With DD-PBE0 on HSE06 geometries, we obtain for a substitutional vanadium impurity at the Si site complexed with a substitutional Cl impurity at the C site in 4H-SiC (4H polytype, charge +2, spin 1, on the quasi-cubic site of C and the quasi-cubic site of Si, about C3v symmetry, nucleus: V with 4 C at 1.98 to 2.41 Å and 1 Cl at 2.35 Å, part of the defect and with the most spin) (remark: not checked against measurements) a quadrupole coupling eQVzz/h of ⁵¹V of -4.68 MHz.